Simulation summary

Tungsten substituting for hafnium adjacent to sulfur substituting for oxygen in monoclinic HfO$_{2}$ (P2$_{1}$/c, #14) (charge -1, spin 3/2, on the O site with 3 Hf at a mean 2.08 Å, about C1 symmetry, nucleus: W with 5 O at 2.02 to 2.20 Å and 1 S at 2.29 Å, part of the defect and with the most spin) was studied in hybrid DFT (HSE06), where its local spin population from Voronoi analysis equals 2.196 electrons, its s-projected spin magnetization within the atom's PAW sphere equals 0.122 electrons, its integrated p spin density inside the atomic PAW sphere equals 0.006 electrons, its atomic d spin population ρ$_{d}$ (PAW sphere) equals 2.018 electrons and its f component of the site's PAW-sphere spin magnetisation equals 0.001 electrons.

An O atom (bonded to 2 In and 2 Zn; 2.89 Å from the defect) at an O vacancy (charge +2; the missing O was bonded to 4 Zn; nearest metals Zn at 2.0 Å, Zn at 2.1 Å, Zn at 2.3 Å, Zn at 2.5 Å and Zn at 3.5 Å) in amorphous In-Zn mixed oxide with a molar In-to-Zn ratio of 1:2 was studied in LAK on r²SCAN geometries (remark: such values missed their lab check; a learned potential made the glass; includes a lasting rearrangement of the glass), where its C_Q (e²qQ/h) of ¹⁷O equals -2.01 MHz.

A C atom (bonded to 3 H and C; one of 5 alike) of intact adsorbed Nb(OEt)5 on α-Al$_{2}$O$_{3}$ (0001) (hydroxylated, bridging OH: 15.3 nm⁻²) (coverage 0.73 per nm²) was studied in PBEsol ΔSCF on r²SCAN+rVV10 geometries (remark: not checked against measurements), where its core-level C 1s binding-energy shift (relative to C bonded to 3 H and C in gaseous Nb(OEt)5) equals -1.02 eV.

Within DFT (r2SCAN), Fe at the coincidence interface of Cu(111) with Ta-terminated WC-type TaN(0001) (one solute atom per 0.66 nm², matched at 4:3 surface cells, rotated by 30°, TaN strained by -0.6% and -0.6%) (remark: not checked against measurements; an idealized interface, with no sites tried inside the TaN) is found to have a solute segregation energy to the lowest-energy site from a substitutional site in bulk Cu (negative if bound) of -0.44 eV.

Within LAK on r²SCAN geometries, an O atom (neighbours Zn at 1.92 Å (which has 4 O), Zn at 1.95 Å (3 O), Zn at 2.04 Å (4 O), Zn at 2.08 Å (4 O); 3.32 Å from the defect) at an O vacancy (charge 0; the missing O was bonded to 1 In and 3 Zn; nearest metals Zn at 1.7 Å, In at 1.8 Å, Zn at 2.1 Å, Zn at 2.2 Å and Zn at 3.2 Å) in amorphous In-Zn mixed oxide with a molar In-to-Zn ratio of 1:5 (remark: such values missed their lab check; a learned potential made the glass; includes a lasting rearrangement of the glass) is found to have a C_Q (e²qQ/h) of ¹⁷O of 3.51 MHz and an asymmetry η$_{Q}$ of the quadrupole coupling tensor of 0.12.

Within LAK with a full core hole on r²SCAN geometries, an O atom (neighbours Ga at 1.85 Å (which has 4 O), Ga at 1.89 Å (4 O), Ga at 1.98 Å (3 O); 3.07 Å from the defect) at an O vacancy (charge 0; the missing O was bonded to 1 Ga and 3 Zn; nearest metals Zn at 1.6 Å, Ga at 1.6 Å, Zn at 1.8 Å, Ga at 3.0 Å and Zn at 3.0 Å) in amorphous Ga-Zn mixed oxide with a molar Ga-to-Zn ratio of 1:1 (1 eV broadening, energy scale calibrated to ZnO's measured peak) (remark: such values missed their lab check; a learned potential made the glass) is found to have a X-ray absorption onset E$_{onset}$ at the O K edge (0.25 Mb criterion) of 532.64 eV, a spectral centroid E$_{c}$ of the oxygen K-edge absorption in the range 528 to 548 eV of 538.64 eV, a location of the 1st of 2 maxima in the O K-edge absorption cross-section of 535.5 eV and a hν at the 2nd of 2 O K-edge absorption maxima of 537.5 eV.

Substitutional S on the C site at the Lomer dislocation core in C (Fd-3m, #227) (Burgers vector 1/2⟨110⟩, line along ⟨110⟩, glide plane (001), core structure: 5/7 ring, one defect per 10.1 Å of line) was studied in DFT (r2SCAN) (remark: this method missed its lab check in Si; the crystal between the cell's cores is strongly sheared), where its dislocation binding energy for a Fermi level 0.05 eV above the valence band maximum, positive if attractive equals 3.41 eV and its dislocation binding energy for a Fermi level 3.5 eV above the valence band maximum, positive if attractive equals 7.21 eV.

Within LAK on r²SCAN geometries, AlAs (F-43m) with Te on 1.56% of the As sites (3.4×10²⁰ cm⁻³) (periodic array of neutral dopants, at the undoped r2SCAN lattice, no spin-orbit coupling) (remark: the same calculation in HSE06 missed its lab check) is found to have a Fermi energy referenced to the VBM of 2.353 eV, a conduction-electron optical mass m$_{opt}$ of 0.404 m_e and a bare plasma energy of 1.08 eV.

Within r²SCAN+rVV10, the etch step (*Ge)SiHCl2 + H(g) → *Ge• + SiH2Cl2(g) (H• breaking the last Si-Ge back bond, from the Si side) on Ge(111) with every top Ge atom bearing a single H (1.25 nm² cell) (remark: its electronic state is in doubt; the saddle covers only a later part of the step) is found to have a zero-point vibrational energy correction to the reaction barrier from the path's starting geometry of 0.00 eV and a ΔZPE of the transition state relative to the separated reactants of 0.20 eV.

Within optB88-vdW//rev-vdW-DF2, the reaction iPr-dad* → 2 CH3CH(CH3)NCH* on Al-terminated NiAl(100) (iPr-dad: 1,4-diisopropyl-1,4-diazabutadiene) (remark: the same calculation in rev-vdW-DF2 missed its lab check) is found to have a barrier height from the adsorbed reactant to the transition state of 0.78 eV and an apparent activation energy relative to the gas-phase reactant of -3.55 eV.

Nb1 P1 (I4$_{1}$md, #109) (NbAs-type structure, in tension along [001], other stresses relaxed) was studied in DFT (r2SCAN), where its lowest vibrational frequency of a small supercell strained 27.5% in tension (rigid translations removed, imaginary shown as negative) equals 1.66 THz.

The etch step (*O)3SiF + HF(g) + HF(g) → (*O)2SiF2 + *OH + HF(g) (HF breaking the Si-O back bond, with a second HF as the proton's relay) on amorphous SiO$_{2}$ slab carrying 4.1 F atoms per nm² of surface (at the Si that starts bonded to F at 1.56, O at 1.61, O at 1.62 and O at 1.64 Å, whose 1.64 Å bond breaks, 1.45 nm² cell) was studied in transition-state theory on rev-vdW-DF2//r²SCAN+rVV10 (remark: r2SCAN+rVV10 missed its lab check on barriers; one patch of a glass that a learned potential made; one site of one small amorphous model; the surface is metastable, as it has a lower form), where its log10 of the rate constant in s⁻¹ for reaction from the adsorbed state at 25 °C equals -0.9, its log10 of the rate constant in s⁻¹ for reaction from the adsorbed state at 250 °C equals 4.6 and its log10 of the rate constant in s⁻¹ for reaction from the adsorbed state at 600 °C equals 7.4.

Within r²SCAN with HSE06 band edges, nickel substituting for silicon in Hf1 O4 Si1 (I4$_{1}$/amd, #141) (remark: a lower state may be missing; the carriers may be the host's own; a charge may not be stable; this method missed its lab check) is found to have a minimum stable charge q$_{min}$ of -4 e.

Within HSE06 band edges on the r²SCAN+rVV10 line-up, a ferroelectric Pca2_1 ZrO$_{2}$(001) film sandwiched between Ti-terminated TiN(111) electrodes under short-circuit conditions (8 cation planes thick, rock-salt TiN strained to fit the film, abrupt single-domain model, polarization counted from cubic fluorite, with 1/2 O removed and 1/2 F added for each outermost cation at its top interface, polarized toward the top interface) (remark: this method missed its lab check) is found to have an electron barrier height for polarization directed away from the interface of 1.28 eV, an n-type Schottky barrier with polarisation pointing towards the interface of 1.09 eV, a depth of the valence-band maximum below the electrode Fermi level (P away from the interface) of 4.29 eV and a depth of the valence-band maximum below the electrode Fermi level (P toward the interface) of 4.48 eV.

The band of the Si-N stretch of NH2 bonded to Si (mixed with the motion of the slab's own bonds; 2 modes per cell) at the reacting site after the step N-H* + Ru(EtCp)(dmpd) → N-Ru(EtCp)* + Hdmpd (dmpd = 2,4-dimethylpentadienyl) on β-Si$_{3}$N$_{4}$(0001) covered with NH$_{2}$ (6.0 nm⁻²) and NH (6.0 nm⁻²) (1.5 nm² cell) was studied in rev-vdW-DF2 (remark: such values missed their lab check in r2SCAN+rVV10; the product may have lower forms), where its mean harmonic wavenumber weighted by IR intensity equals 834 cm⁻¹.

Ru(CO)$_{5}$ on O/Ru(0001) at an O precoverage of 5.0 atoms/nm² (1.59 nm² cell) was studied in rev-vdW-DF2 (remark: a ligand is bound by another atom than usual; an adsorbed state may be short-lived), where its shortest Ru_ads–Ru_surf distance equals 2.71 Å, its nearest-neighbour C_ads–Ru_surf distance equals 1.88 Å, its nearest-neighbour O_ads–Ru_surf distance equals 2.21 Å, its longest intra-adsorbate Ru-O bond length equals 2.38 Å, its longest intra-adsorbate C-O bond length equals 1.24 Å and its longest intra-adsorbate Ru-C bond length equals 2.00 Å.

Within hybrid DFT (HSE06), the manganese interstitial in zinc-blende GaSb (remark: an unsure finite-size correction; a lower state may be missing; this method missed its lab check on levels) is found to have an emission bandwidth at 300 K for hole capture by a center of charge +1 of 0.23 eV.

SiH$_{3}$Cl* → SiH$_{2}$Cl* + H* on the Si-terminated NiSi$_{2}$(111) surface with 7.8 CO/nm² preadsorbed (1.15 nm² cell) was studied in harmonic transition-state theory on r²SCAN+rVV10//rev-vdW-DF2 (remark: the same calculation in rev-vdW-DF2 missed its lab check on clean surfaces' barriers; the layer has a lower arrangement that the search missed; the surface itself rearranges; counts from the reactant's rearranged layer; the layer is metastable), where its log10 γ (reaction probability per gas-phase collision with the surface, no blocking by the layer, 300 °C) equals -8.2.

A C atom (bonded to 3 H and N; one of 8 alike) of intact adsorbed Hf(NMe2)4 on non-crystalline Si$_{2}$N$_{2}$O with 1.7 NH$_{2}$, 3.4 OH and 3.4 NH terminations per nm² (coverage 0.85 per nm²) was studied in r²SCAN ΔSCF on r²SCAN+rVV10 geometries (remark: not checked against measurements; one small patch, and a learned potential made the glass; the surface is metastable, as it has a lower form), where its C 1s core-level shift (CLS) vs. C bonded to 3 H and N in gas-phase TDMAH, averaged over 8 such atoms equals -0.40 eV, its ground-state (initial-state) contribution to the C 1s binding-energy shift relative to C bonded to 3 H and N in gaseous Hf(NMe2)4, averaged over 8 such atoms equals 0.37 eV and its final-state (screening) contribution to the C 1s core-level shift relative to C bonded to 3 H and N in gaseous Hf(NMe2)4, a mean over 8 such atoms equals -0.77 eV.

Within transition-state theory on rev-vdW-DF2//r²SCAN+rVV10, the ligand transfer F* + HBr → Br* + HF, which hands Br to a top In atom (originally bonded to 3 O and 3 F) on F-covered bixbyite In$_{2}$O$_{3}$(111) with 3.4 F atoms per nm² (1.78 nm² cell) (remark: r2SCAN+rVV10 missed its lab check on barriers; a barrierless path may exist; the reagent may bind far more strongly at the surface's O) is found to have a log10 of the rate constant (s⁻¹) from the adsorbed state at 150 °C of 6.7 and a log10 of the rate constant (s⁻¹) from the adsorbed state at 250 °C of 7.6.

Ce on Be's site in wurtzite BeO (P63mc) was studied in DFT (r2SCAN) (remark: the spin is unsure), where its unpaired-spin count for q = +2 equals 0.0, its unpaired-spin count for q = +1 equals 1, its unpaired-spin count for q = 0 equals 2, its unpaired-spin count for q = -1 equals 3, its unpaired-spin count for q = -2 equals 2 and its unpaired-spin count for q = -3 equals 1.

the surface reaction CH$_{2}$C(CH)N* → CH$_{2}$CN* + CH* on η2 CuAl(001) (Al/Cu termination, b < c < a setting) was studied in harmonic transition-state theory on rev-vdW-DF2 (remark: this method missed its lab check on barriers), where its log10 of the reverse rate constant in s⁻¹ at 300 °C, per site at unit coverages equals -0.2.

Within PBE0-D3(BJ)/SMD//B3LYP-D4, the aqueous oxidation of the Si-B bond of SiH2(OH)-BH3⁻ (a cluster model of boron-doped silicon) by H2O2 with HCl (3 further explicit waters, etchant at 1 mol/L, its parts already together, one-step oxidation) (remark: this method missed its lab check; another of the molecules may react from a side branch more easily; a lower path may exist) is found to have a maximum Gibbs energy rise from the reactants or any on- or off-path minimum to a later transition state at 25 °C of 97.9 kJ mol⁻¹ and a log10 of the Eyring rate constant per bond (s⁻¹) at 25 °C and 1 M preassociated etchant of -4.4.

SiCl$_{4}$* → SiCl$_{3}$* + Cl* on the Ni-terminated δ-Ni$_{2}$Si(100) surface (b < a < c setting) with 13.4 Si/nm² preadsorbed (1.05 nm² cell) was studied in rev-vdW-DF2 (remark: this method missed its lab check on clean surfaces' barriers; the saddle is mainly another motion than the bond's breaking; it binds differently on the clean surface; the clean surface's value is doubtful), where its coverage-induced shift of the transition-state energy from its clean-surface value, both relative to the gas phase equals 0.61 eV.

Within PBEsol at r²SCAN's lattice, P on Si's site next to interstitial N in 4H-SiC (P63mc) (4H polytype, charge +1, C1 symmetry) is found to have a nitrogen–carbon bond distance in the defect center of 1.361 Å and an average P–C bond length over 3 bonds to the defect P of 1.775 Å.

Within r²SCAN molecular dynamics, a PKA on the Te sublattice of Sb2 Te3 (tetradymite structure, bonded to 6 Sb, 140-atom cell at 0 K, at r2SCAN+rVV10's lattice, kicked about 3° off [10-10], 36° from pointing at a bonded neighbour, on a line that passes 1.9 Å from the Sb atom 2.6 Å ahead) is found to have a greatest distance of the primary recoil atom from its original site for an initial kinetic energy of 6.91 eV of 1.98 Å, a greatest distance of the primary recoil atom from its original site for an initial kinetic energy of 9.95 eV of 2.60 Å, a greatest distance of the primary recoil atom from its original site for an initial kinetic energy of 10.9 eV of 2.76 Å and a greatest distance of the primary recoil atom from its original site for an initial kinetic energy of 11.9 eV of 2.90 Å.

Within PBEsol ΔSCF on r²SCAN+rVV10 geometries, a C atom (in C2H6N; bonded to 3 H and N; one of 2 alike) of reacted ZrCp(NMe2)3 (split into C9H17N2Zr (on Si and Ti) and C2H6N (on Ti)) on bare C54-TiSi2(001) (coverage 0.64 per nm²) (remark: not checked against measurements; the thin slab distorts; the surface is metastable, as it has a lower form; other products may be lower) is found to have a C 1s XPS chemical shift vs. C bonded to 3 H and N in gas-phase CpZr[N(CH3)2]3 (adsorbate-free surface work function added) of -1.60 eV.

Beryllium substituting for gallium adjacent to aluminum substituting for gallium in beta-Ga$_{2}$O$_{3}$ (C2/m, #12) (charge 0, spin 1/2, on the Ga site with 4 O at a mean 1.84 Å and the Ga site with 6 O at a mean 2.00 Å, about C1 symmetry, nucleus: O with 1 Be at 1.60 Å and 2 Ga at 1.83 to 1.94 Å, 2.7 Å from the atom with the most spin, the higher in isotropic coupling's size of 2 such) was studied in hybrid DFT (HSE06), where its isotropic ¹⁷O HFCC equals -3.10 MHz, its anisotropic part b of the ¹⁷O hyperfine interaction (A∥ = a$_{iso}$ + 2b) equals -4.07 MHz, its quadrupolar coupling constant χ of oxygen-17 equals 5.56 MHz, its asymmetry of the EFG tensor equals 0.42, its local spin population from Voronoi analysis equals 0.021 electrons and its s-projected spin magnetization within the atom's PAW sphere equals 0.001 electrons.

Within dielectric-dependent r²SCAN hybrid on r²SCAN geometries, Al-site Si at the 30° Sb-core Shockley partial in Al1 Sb1 (F-43m, #216) (Burgers vector 1/6⟨112⟩, line along ⟨110⟩, glide plane (111), core structure: glide set, with its core atoms paired along the line, one defect per 17.5 Å of line) (remark: the same calculation in r2SCAN missed its lab check in Si; the core shifts or is rebuilt, so it depends on the defects' spacing; includes the potential of a charged line, which depends on the cell) is found to have an E$_{b}$ to the dislocation (E$_{b}$ > 0 attractive), E$_{F}$ at midgap, q$_{core}$ = -1, q$_{bulk}$ = +1 of 0.46 eV.

a free-standing (-111) film of 6 cation layers cut from monoclinic (P21/c) Hf0.5Zr0.5O2 (Hf and Zr in alternate planes, with 2 H2O taken up on each face, doped with 1 La for Hf and 1 interstitial H per 44 Å² cell, dopants in the second cation layer at the face with the higher vacuum level before doping) was studied in r²SCAN on r²SCAN+rVV10 geometries (remark: not checked against measurements; sensitive to the arrangement of H), where its doping-induced shift in the vacuum-level offset (high-E$_{vac}$ side minus low-E$_{vac}$ side, as assigned before doping) equals 0.23 eV.

Within r²SCAN with half a core hole, an O atom (neighbours Ga at 1.82 Å (which has 4 O), Ga at 1.92 Å (5 O), Ga at 1.94 Å (4 O); 2.7 Å from the defect) at an O vacancy (charge 0; the missing O was bonded to 2 Ga and 1 Zn; nearest metals Zn at 1.5 Å, Ga at 1.6 Å, Ga at 1.8 Å, Ga at 3.1 Å and Ga at 3.3 Å) in amorphous Ga-Zn mixed oxide with a molar Ga-to-Zn ratio of 2:1 (1 eV broadening, energy scale calibrated to ZnO's measured peak) (remark: not checked against measurements; a learned potential made the glass) is found to have a cross section at the 1st of 2 maxima in the O K-edge NEXAFS spectrum of 1.22 Mb and a maximum cross-section σ$_{max}$ of O K-edge absorption peak 2 of 2 of 1.11 Mb.

Within rev-vdW-DF2, Mo(CH3C(CH2)(CH3)N)((CH3)3CN)(N(CH3)2)2 adsorbed on Mo/Si-terminated tetragonal MoSi2(110) is found to have a nearest-neighbour N_ads–Mo_surf distance of 2.19 Å, an adsorbate C–H bond length of 1.16 Å, a longest C-C bond length in the adsorbate of 1.55 Å, a longest intra-adsorbate Mo-N bond length of 2.35 Å and a longest intra-adsorbate C-N bond length of 1.50 Å.